Calculated properties

Crystal & Symmetry & System & Theory & Remark & Result \\
\hline
C7H5Br2NO2 & P-1 & -2% uniaxial strain along [001] & r²SCAN+rVV10 & - & hole effective mass (harmonic mean over directions) 2.627 mₑ; total energy per atom referenced to zero strain 0.112 meV per atom; uniaxial stress σ (positive in tension) -0.141 GPa \\
O1-nickel dioxide & - & +3.38% shear strain between [11-20] and [1-100] & rev-vdW-DF2 & - & total energy per atom referenced to zero strain 4.524 meV per atom; τ$_{shear}$ 4.354 GPa \\
Ga2Al2B3Sb7 & R3m & - & HSE06 & - & theoretical E$_{g}$ (direct) 0.223 eV \\
HfZrSe2Te2 & P-3m1 & - & HSEsol & - & theoretical electronic band gap 0.00 eV \\
TaAs & P63/mmc & - & LDA & doubtful: the cell is unstable against strain in DFT & elastic stiffness c11 172.4 GPa; elastic stiffness c12 205.3 GPa; elastic stiffness c13 31.46 GPa; elastic stiffness c33 399.6 GPa; elastic stiffness c44 6.01 GPa \\
monoclinic In$_{4}$NP$_{2}$As & No. 6 & -3% biaxial strain in the (100) plane, other dimensions held & PBEsol & - & theoretical electronic band gap 0.00 eV \\
La4Co2ZnCd2 & Pm & +1.5% biaxial strain in the (001) plane & r2SCAN & - & density of states within about 0.2 eV of the Fermi energy 0.731 states/eV per atom; total energy per atom referenced to zero strain 2.150 meV per atom; mean in-plane stress (negative in compression) 0.997 GPa \\
tetragonal carbon dioxide & No. 136 & at 4 GPa & rVV10 & doubtful: two programs disagree under rVV10 & m$_{e}$* 0.97 mₑ \\
cubic Mo$_{3}$Ti & No. 225 & +2% biaxial strain in the (111) plane & r2SCAN & - & density of states within about 0.2 eV of the Fermi energy 0.789 states/eV per atom; average electron speed at the Fermi level 5.622 10⁵ m/s; total energy per atom referenced to zero strain 9.578 meV per atom; mean in-plane stress (negative in compression) 5.372 GPa \\
Hf2TaWS8 & P3m1 & - & LDA & - & formation energy per atom -1.46 eV/atom \\
trigonal Al$_{5}$InAs$_{3}$P$_{3}$ & No. 156 & -2.25% uniaxial strain along [11-20] & B3LYP & - & theoretical electronic band gap 1.68 eV \\
monoclinic Al$_{3}$CoTi$_{4}$ & No. 8 & +1% biaxial strain in the (001) plane & PBEsol & - & density of states within about 0.2 eV of the Fermi energy 0.939 states/eV per atom; total energy per atom referenced to zero strain 1.613 meV per atom; mean in-plane stress (negative in compression) 1.792 GPa \\
trigonal Pb$_{2}$Si$_{5}$C & No. 156 & - & r2SCAN & - & D$_{calc}$ 5.412 g/cc; mean nearest-neighbour distance 2.282 Å; a-axis length 3.891 Å; lattice parameter c 13.26 Å; mean distance d$_{avg}$ of the 4 nearest atoms from the Pb site 2.597 Å \\
tetragonal Co$_{4}$LaCaAs$_{4}$ & No. 123 & - & SevenNet-0 (machine-learned potential) & without LO-TO splitting & highest-frequency Γ mode without LO–TO splitting 281 cm-1 \\
orthorhombic SnAl$_{5}$Rh$_{2}$Y$_{6}$Ge$_{4}$ & No. 38 & - & PBEsol & - & formation energy per atom -0.90 eV/atom \\
orthorhombic NiO$_{2}$F & No. 20 & - & HSE03+SOC & - & density of states within about 0.2 eV of the Fermi energy 0.440 states/eV per atom \\